Task: estimate the LAK on r²SCAN geometries result for an In atom (bonded to 6 O; 2.60 Å from the defect) at interstitial H (charge +1; as a hydroxyl; nearest metals Zn at 2.4 Å, Zn at 2.5 Å, Zn at 2.5 Å, In at 2.6 Å and Zn at 2.6 Å) in a-InZnO (In:Zn = 1:2) (remark: such values missed their lab check, which had only other elements; a learned potential made the glass).
Answer: quadrupole coupling C_Q of ¹¹⁵In 175 MHz

Task: estimate the DFT (PBEsol) result for a periodically repeated stack of (001)-oriented TiO2 and HfO2 layers on a common anatase lattice (5/1 stacking of cation planes, stress-free, space group C2, ideal anatase axes with a ≤ b) (remark: not checked against measurements; functionals disagree on whether it's polar; its symmetry isn't settled).
Answer: mean polar displacement of Ti along a 0.009 Å, mean polar displacement of Ti along b 0.009 Å and mean polar displacement of Ti along c 0.000 Å

Q: What does r²SCAN with semicore states give for a Ga atom (bonded to 4 O at 1.83 to 1.90 Å) (the 3rd highest in coupling of 3 such) in amorphous Ga-Zn oxide (Ga:Zn = 5:1) (defect-free, quenched sample 7) (remark: such values missed their lab check; a learned potential made the glass)?
A: The quadrupole coupling C_Q of ⁷¹Ga is -20.1 MHz.

Q: What does HSE06 hybrid DFT give for a cobalt atom occupying a lanthanum lattice site (CoLa) in hexagonal lanthanum sesquioxide (charge +2, spin 3, about Cs symmetry, nucleus: Co with 4 O at 1.79 to 1.84 Å, part of the defect and with the most spin) (remark: transition-metal guests' couplings missed their lab check; a lower, rearranged state exists; the orbital term is left out, and may be large)?
A: The principal ⁵⁹Co hyperfine value (smallest in size) is -119 MHz, the principal ⁵⁹Co hyperfine value (middle in size) is -121 MHz, the principal ⁵⁹Co hyperfine value (largest in size) is -127 MHz and the core-polarization part of the isotropic ⁵⁹Co hyperfine coupling is -134 MHz.

Task: estimate the optB88-vdW//rev-vdW-DF2 result for the dissociation of adsorbed HCOOH into HCOO* and H* on Ru(10-15) bearing 1.2 2,3-dimethyl-1,3-butadiene per nm² (1.69 nm² cell, dmbd: 2,3-dimethylbutadiene) (remark: the same calculation in rev-vdW-DF2 missed its lab check on clean surfaces' barriers; the clean surface's cell may differ in width).
Answer: energy of the transition state less that on the clean surface, both relative to the gas -0.04 eV

Task: estimate the optB88-vdW//rev-vdW-DF2 result for cyclo[C(O)CCH2CHCHCCHCH]* on Rh(100) (remark: the same calculation in rev-vdW-DF2 missed its lab check).
Answer: formation energy (against H2O(g), CH4(g) and H2(g)) 7.74 eV

Task: estimate the DD-PBE0 on HSE06 geometries result for the zirconium-carbon pair (ZrHf–CO) in orthorhombic HfO2 (hafnium(IV) oxide) [Pca2_1, orthorhombic] (charge -1, spin 1/2, on the O site with 4 Hf at a mean 2.18 Å, about C1 symmetry, nucleus: O with 3 Hf at 2.02 to 2.16 Å, 2.84 Å from the atom with the most spin) (remark: this charge is never the stable one; the electron may be partly the host's own).
Answer: isotropic ¹⁷O hyperfine coupling a -6.29 MHz, axial ¹⁷O hyperfine coupling b (A∥ = a + 2b) -2.80 MHz, quadrupole coupling eQVzz/h of ¹⁷O 1.74 MHz and net spin on the atom (in its Voronoi cell) 0.016 electrons

Q: What does r²SCAN+rVV10 give for the reaction Ti* + 2 BBr3(g) → [2 B in Ti's place, with 2 Br adsorbed]* + TiBr4(g) at a top Ti atom (originally bonded to 5 O) on bare anatase TiO2(101) (1.55 nm² cell) (remark: not checked against measurements)?
A: The reaction energy of the conversion is -3.23 eV.

Task: estimate the ωB97M-V//ωB97X-D3(BJ) result for a reaction intermediate of TaH2Cl3 + BH3 → TaH3Cl2 + BH2Cl (ligand exchange, gas phase) (in the singlet state, with the new bonds and those yet to be cleaved) (remark: not checked against measurements).
Answer: enthalpy at 298 K relative to the separated reactants -84.3 kJ/mol

Q: What does LAK on r²SCAN geometries give for an O atom (bonded to 1 Ga and 2 Zn; 3.20 Å from the defect) at interstitial H (charge -1; as a hydroxyl; nearest metals Zn at 2.5 Å, Zn at 2.6 Å, Zn at 2.6 Å, Zn at 2.6 Å and In at 2.7 Å) in amorphous multicomponent oxide with In, Ga and Zn cations in a mole ratio of 1:1:2 (remark: such values missed their lab check; a learned potential made the glass; it may ionize in a larger cell; metals trap two of the electrons, and in HSE06 such forms are almost never as stable as charge +1; includes a lasting rearrangement of the glass)?
A: The quadrupole coupling C_Q of ¹⁷O is -3.89 MHz.

Q: What does HSE06 on r²SCAN+rVV10 geometries give for a parallel bilayer of MgCl2 on HfS2 in AbC BcA stacking (sites lettered from the bottom, anions in capitals, strained to a common lattice) (remark: not checked against measurements)?
A: The valence band maximum relative to the vacuum above (at Γ) is -6.964 eV, the share of the valence band maximum on layer 1 from the bottom is 100 %, the share of the valence band maximum on layer 2 from the bottom is 0.00 %, the conduction band minimum relative to the vacuum above (at M) is -4.893 eV, the share of the conduction band minimum on layer 1 from the bottom is 100 % and the share of the conduction band minimum on layer 2 from the bottom is 0.00 %.

Q: What does RPBE//rev-vdW-DF2 give for HCOO(ad) on an Ir(111) slab preloaded with 1.2 C5H4Et groups per nm² (A = 1.61 nm²) (remark: the same calculation in rev-vdW-DF2 missed its lab check on clean surfaces; the clean surface's cell may differ in width)?
A: The change in adsorption energy from the clean surface (positive if weaker) is 0.10 eV.

Q: What does PBEsol on r²SCAN geometries give for vacancy-mediated lanthanum diffusion in orthorhombic MoN (molybdenum mononitride) [Pnma, orthorhombic] (on the Mo site, paired with a V_Mo, axes b < c < a) (remark: the same calculation in r2SCAN missed its lab check; the perfect host can distort, which makes this less sure; a structure wasn't relaxed in its final electronic state)?
A: The activation energy of diffusion at a fixed vacancy concentration is 2.22 eV.

Task: estimate the rev-vdW-DF2 result for the band of the C-C stretch of CH3 bonded to C (mixed with the O-C stretch of CH bonded to two C and O; the lower in wavenumber of 2 such; one mode per cell) at the reacting site after the step O-AlMe(OiPr)* + H2O → O-Al(OH)(OiPr)* + CH4 (earlier: AlMe2(OiPr) monomer binds at O-H and loses Me as CH4) on amorphous InGaZnO4 surface with 6.9 OH groups per nm² (simulation cell of 1.2 nm²) (remark: not checked against measurements; one small patch, and a learned potential made the glass; the product may have lower forms).
Answer: infrared intensity (per cell, field normal to the surface) 10 km/mol

Q: What does r²SCAN + transition-state theory with r²SCAN vibrations give for the Si monovacancy on the mixed Mo–Si termination of C11b MoSi2(110) (bulk-truncated surface) (remark: this method missed its lab check on pure metals' adatoms; this ideal face wouldn't be stable in equilibrium)?
A: The log10 of the defect's own diffusion coefficient in cm²/s at 300 °C (along [-110]) is -8.2.

Task: estimate the CCSD(T)//ωB97X-D3(BJ) result for the bimolecular gas-phase exchange Pt(CH3)2(CO)2 + AlH3 → PtH(CH3)(CO)2 + AlH2(CH3) (remark: not checked against measurements).
Answer: reaction enthalpy at 298 K -39.5 kJ/mol

Task: estimate the DFT-LDA result for sphalerite-structure GaN:(Li,Zr) with 12.5 at.% Li and 25 at.% Zr relative to all cations (zero pressure, one Ga30Zr12Li6N48 SQS) (remark: not checked against measurements).
Answer: energy relative to the wurtzite phase 97.2 meV per formula unit

Q: What does PBEsol ΔSCF on r²SCAN+rVV10 geometries give for an I atom (bonded to Hf, and to Ni of the surface; one of 2 alike) of intact adsorbed HfI4 on clean (010) face of orthorhombic NiSi (Pnma, shortest axis b) (surface coverage 0.89 nm⁻²) (remark: not checked against measurements; the thin slab distorts; the surface is metastable, as it has a lower form; partly dissociated, with a bond stretched by over 18%; at best metastable, as a reacted form is lower)?
A: The core-level I 3d5/2 binding-energy shift (relative to I bonded to Hf in gaseous HfI4, after adding the adsorbate-free surface's work function) is -2.20 eV.

Q: What does r²SCAN+rVV10 give for NH2 adsorbed on the clean Ag(111) surface (associative (non-dissociative) adsorption at 0.87 nm⁻²)?
A: The net Bader charge on the adsorbate is -0.43 e, the work function change on adsorption is -0.19 eV and the magnitude of the adsorbate's Hirshfeld spin moment is 0.00 μB.

Q: What does r2SCAN meta-GGA give for an In atom (bonded to 6 O; 2.74 Å from the defect) at interstitial H (charge -1; as a hydroxyl; nearest metals In at 2.6 Å, In at 2.6 Å, Ga at 2.7 Å, In at 2.7 Å and Ga at 3.0 Å) in amorphous In-Ga-Zn oxide (In:Ga:Zn = 3:2:1) (remark: such values missed their lab check, which had only other elements; a learned potential made the glass; it may ionize in a larger cell; metals trap two of the electrons, and in HSE06 such forms are almost never as stable as charge +1)?
A: The quadrupole coupling C_Q of ¹¹⁵In is -127 MHz and the field-gradient asymmetry η is 0.57.

Q: What does HSE06 on r²SCAN geometries give for an O atom (neighbours Ga at 1.86 Å (which has 4 O), Ga at 1.87 Å (4 O), Ga at 1.92 Å (4 O); 2.07 Å from the defect) at an O vacancy (charge +2; the missing O was bonded to 3 Ga; nearest metals Ga at 2.1 Å, Ga at 2.2 Å, Ga at 3.0 Å, Ga at 3.1 Å and Ga at 3.3 Å) in glassy Ga2O3 (remark: such values missed their lab check; a learned potential made the glass)?
A: The quadrupole coupling C_Q of ¹⁷O is 7.43 MHz and the field-gradient asymmetry η is 0.21.

Q: What does ωB97M-V//ωB97X-D3(BJ) give for the gas-phase ion-pair formation e⁻ + SiEt(NMe2)2 → SiEt(NMe2)⁻ + NMe2⁺ (rearranged) + e⁻ (remark: not checked against measurements)?
A: The thermochemical threshold energy at 0 K is 8.07 eV.

Q: What does r2SCAN meta-GGA give for a Ga atom (bonded to 4 O; 3.08 Å from the defect) at an O vacancy (charge +2; the missing O was bonded to 4 Ga; nearest metals Ga at 2.1 Å, Ga at 2.3 Å, Ga at 2.4 Å, Ga at 2.7 Å and Ga at 3.1 Å) in amorphous In-Ga oxide (In:Ga = 1:5) (remark: such values missed their lab check; a learned potential made the glass; includes a lasting rearrangement of the glass)?
A: The quadrupole coupling C_Q of ⁷¹Ga is 17.1 MHz and the field-gradient asymmetry η is 0.68.

Task: estimate the transition-state theory on r²SCAN+rVV10 result for the reaction N-H* + Al(NMe2)3 → N-Al(NMe2)2* + HNMe2 (first ligand exchange) on β-Si3N4(0001) functionalized with 6.0 NH2 and 6.0 NH per square nanometer (simulation cell of area 1.50 nm²) (remark: this method missed its lab check on barriers; the products lie above the transition state).
Answer: log10 of the rate constant of crossing the barrier in s⁻¹ (from the adsorbed state, 100 °C) 5.6, log10 of the rate constant of crossing the barrier in s⁻¹ (from the adsorbed state, 200 °C) 7.0, log10 of the rate constant of crossing the barrier in s⁻¹ (from the adsorbed state, 300 °C) 7.9 and log10 of the rate constant of crossing the barrier in s⁻¹ (from the adsorbed state, 400 °C) 8.6

Q: What does G0W0@ωB97X-D3(BJ)//ωB97X-D3(BJ) give for gaseous SF2Br (name: bromodifluorosulfur) (remark: not checked against measurements)?
A: The binding energy of occupied level 1 (counted from the highest, with levels of like energy grouped) is 10.6 eV, the binding energy of occupied level 2 (counted from the highest, with levels of like energy grouped) is 11.8 eV, the binding energy of occupied level 3 (counted from the highest, with levels of like energy grouped) is 11.9 eV, the binding energy of occupied level 4 (counted from the highest, with levels of like energy grouped) is 12.4 eV, the binding energy of occupied level 5 (counted from the highest, with levels of like energy grouped) is 12.5 eV and the binding energy of occupied level 6 (counted from the highest, with levels of like energy grouped) is 12.8 eV.

Q: What does DFT (PBEsol) give for a supported Ta_6 cluster on bare ZrN(100) (best structure from the search, no reaction with the substrate) (remark: the same calculation in r2SCAN+rVV10 missed its lab check; a larger cell may hold a lower, longer shape)?
A: The binding energy per atom against isolated adatoms (positive if bound) is 2.03 eV, the energy to detach one atom as an isolated adatom is 2.73 eV, the energy per atom relative to the bulk metal is 1.62 eV, the binding energy per atom against free atoms (positive if bound) is 7.31 eV, the energy to split into adsorbed clusters of 4 and 2 atoms is 2.11 eV and the energy to split into adsorbed clusters of 3 and 3 atoms is 4.06 eV.

Q: What does r²SCAN+rVV10 on r²SCAN geometries give for one impact of a neutral 15 eV Ar atom on Mo(110) surface with θ_O = 0.5 ML in threefold hollow sites and (2×1) order (normal-incidence trajectory aimed 0.1 Å off the highest atom (O), 0.10 Å from O at height 1.1 Å above the top and 1.65 Å from top-level Mo, slab at 0 K, at the moment the force on the projectile is greatest) (remark: not checked against measurements; one trajectory, not a mean)?
A: The potential energy (relative to the slab at rest and the projectile far away) is 6.77 eV.

Task: estimate the RPBE at r²SCAN's lattice result for the hydrogen-vacancy pair (H_i–V_Te) in CdTe (cadmium(II) telluride) (charge +1, C2v symmetry, local vibrational mode: the highest of 3, an asymmetric Cd-H-Cd stretch) (remark: rough, as the stretch pulls hard on its neighbours).
Answer: harmonic wavenumber (64-site cell, one k-point) 1094 cm-1

Q: What does transition-state theory on rev-vdW-DF2//r²SCAN+rVV10 give for the reaction SiH4(g) + H* → SiH3* + H2(g) (exchange with a surface group; the molecule's H atom bonds to the surface group's H atom, and the rest of the molecule stays on the surface) at a surface P atom on H-covered InP(001)-2×2 (one H on each dimer, 1.39 nm² cell) (remark: not checked against measurements)?
A: The log10 of the rate of crossing the barrier in s⁻¹ (from the gas at 1 Torr, per free site, 400 °C) is -4.2, the log10 of the rate of crossing the barrier in s⁻¹ (from the gas at 1 Torr, per free site, 550 °C) is -2.7, the log10 of the rate of crossing the barrier in s⁻¹ (from the gas at 1 Torr, per free site, 700 °C) is -1.6, the log10 of the rate constant of crossing the barrier in s⁻¹ (from the adsorbed state, 400 °C) is 2.9 and the log10 of the rate constant of crossing the barrier in s⁻¹ (from the adsorbed state, 550 °C) is 4.6.

Q: What does r²SCAN+rVV10 give for polar orthorhombic (Pca21) HfO2 with Er on 6.25% of the cation sites and compensating vacancies on 1.56% of the O sites ((001) film at -2% biaxial strain, one quasi-random Hf30Er2O63 cell, uniform polarization reversal with the polar and spacer layers swapping roles) (remark: not checked against measurements)?
A: The switching barrier is 70.7 meV per formula unit, the energy of the reversed state relative to the start, with the dopants left in place is 21.2 meV per formula unit and the spontaneous polarization (half the charge switched along c) is 55.5 μC/cm².

Task: estimate the optB88-vdW on rev-vdW-DF2 geometries result for an ordered monolayer of the carboxylic acid C13H23F3O2 (R-COOH → RCOO* + ½ H2, R = 12,12,12-trifluorododecyl) on pristine Ni(111) (molecules packed at 3.21 per nm², 1 to a cell) (remark: this kind of calculation missed its lab check; such changes were mostly too negative; noisy by about 0.05 eV).
Answer: change in work function on coating -0.43 eV

Q: What does HSE06 hybrid DFT give for a Ga vacancy near the interface of Al2SiO5 on GaN(0001) (0.8 Å into the GaN from interface 1, the Ga face, (0001), of GaN against Al2SiO5, at a site bonded to 3 N + 1 O, Fermi level at the VBM of GaN, against α-Ga) (remark: one site in one model; the defect moves or rebonds away from this site; includes a wider rearrangement of the stack; not converged with the cell's size; a hybrid's energy for a metal is a doubtful reference; not checked against measurements)?
A: The formation energy (charge +4) is 3.29 eV, the formation energy (charge +3) is 3.37 eV and the formation energy (charge +2) is 4.86 eV.